Simulation summary

rev-vdW-DF2 gives the band of the Ru-C stretch of C bonded to three C and Ru (mixed with the antisymmetric Ru-C stretch of CH bonded to two C and Ru; one mode per cell) at the reacting site after the step O-H* + Ru(EtCp)2 → O-Ru(EtCp)* + EtCpH on hydroxylated α-Al2O3(0001), with 15.3 bridging OH per nm² (1.4 nm² cell) (remark: the product may have lower forms) a d_avg of the bonds involved in the stretching mode of 2.115 Å.

TASK predicts that V_O near the HfO2/GaN(0001) interface (GaN(0001)/a-HfO2, Ga face, interface 1, distance 0.8 Å into a-HfO2) (remark: one site in one model; one charge is only metastable; the glass itself may hold the carrier; the same calculation in HSE06 missed its lab check) has an Et − Ev (-1/-2), GaN of 4.04 eV.

r2SCAN+rVV10//rev-vdW-DF2 gives the dissociation step *CHCCHC → *CHCCH + *C on the (100) facet of Rh (remark: not checked against measurements) a surface reaction energy ΔE, each adsorbate in its own cell of -0.46 eV.

HSE06 on r2SCAN+rVV10 geometries gives magnesium- and hafnium-codoped wurtzite GaN, with 16.7% and 16.7% of cation sites occupied, respectively ((0001)-oriented film at 0% biaxial strain, single Ga32Mg8Hf8N48 special quasirandom structure, lowest unconstrained polarization-switching path found for 48 formula units) a theoretical band-gap energy (at the transition state) of 2.91 eV.

PBEsol on HSE06 geometries gives a defect pair of a nitrogen atom occupying an oxygen lattice site and a nitrogen atom occupying an oxygen lattice site in ZnGaInO4 (P2/m) (Ga and Zn ordered in rows, charge +1, spin 1/2, on the O site with 2 Ga and 2 Zn at a mean 1.99 Å and the O site with 2 Ga and 2 Zn at a mean 1.99 Å, about C2h symmetry, nucleus: O with 2 Ga at 1.87 to 1.93 Å and 2 Zn at 1.98 to 2.25 Å, 2.83 Å from the atom with the most spin, mean of 4 alike) an isotropic hyperfine parameter a for ¹⁷O of 1.63 MHz, an A_dip(¹⁷O) (A∥ = A_iso + 2A_dip) of -2.06 MHz, a ¹⁷O nuclear quadrupole coupling e²Qq/h of -4.00 MHz and an atomic spin population (Voronoi partitioning) of 0.011 electrons.

r2SCAN gives a Ga atom (bonded to 4 O; 3.34 Å from the defect) at an O vacancy (charge 0; the missing O was bonded to 2 In and 1 Ga; nearest metals Ga at 1.4 Å, In at 2.1 Å, In at 2.5 Å, Ga at 2.9 Å and Ga at 3.3 Å) in a-In-Ga-O (cation ratio In:Ga = 1:2) (remark: such values missed their lab check; a learned potential made the glass) a ⁷¹Ga quadrupolar coupling constant C_Q of 22.5 MHz and an asymmetry parameter η of the electric field gradient tensor of 0.69.

HSE06 ΔSCF gives a C atom (bonded to 4 Si at 1.84 to 1.91 Å; bonded to the added Si; 2.3 Å into the 4H-SiC from the interface) at Si on C's site (charge +4; 2.4 Å into the 4H-SiC from the interface) in a stack of SiO2 film on (11-20)-oriented 4H-SiC (remark: atoms' shifts narrowly missed their lab check; one small model of the interface; includes a wider rearrangement of the stack; atoms move off their sites; not converged with the cell's size) an EB(C 1s) − ⟨EB⟩(C 1s inside defect-free 4H-SiC) of 1.83 eV.

r2SCAN+rVV10 predicts that a single F adatom on monolayer MoSe2 (remark: the program warned about an electronic state) has an adatom–Se bond length (shortest) at the lowest-barrier diffusion transition state of 2.46 Å, a height h at the TS of the most favorable hop, above the top atom of the clean surface of 1.68 Å, a q_Bader at the saddle point of the easiest hop of -0.67 e and a size of the adatom's Hirshfeld spin moment at the activated state of the easiest hop of 0.12 μ_B.